O6 Pd1 Sr3 Zn1 (R-3c), small electron polaron by r²SCAN → self-trapping energy EST 0.93 eV, trap level below the conduction band edge 1.92 eV, lattice deformation energy 0.99 eV
wurtzite zinc sulphide (P6₃mc), (11-20) face, outermost layer ZnS, subsurface ZnS by r²SCAN → scalar surface stress ½ Tr f (positive if tensile) 0.2 N/m